First-principles data

Task: estimate the r2SCAN ΔSCF on r2SCAN+rVV10 geometries result for a surface Si atom (bonded to 3 Si, and to N of the adsorbate; 1.5 Å below the adsorbate-free surface's top heavy atom) beside reacted NF3 (split into N (on Si) and 3 × F (on Si)) on p(2×2) asymmetric-dimer reconstruction of clean Si(100) (coverage 0.85 × 10¹⁴ cm⁻²) (remark: other products may be lower).
Answer: core-level Si 2p3/2 binding energy (from the vacuum level of the adsorbate-free surface, calibrated to one measured line) 105.02 eV, core-level Si 2p3/2 binding-energy shift (relative to the substrate's own line) 0.77 eV, initial-state part of the Si 2p3/2 shift (relative to the substrate's own line) 0.63 eV and final-state (screening) part of the Si 2p3/2 shift (relative to the substrate's own line) 0.14 eV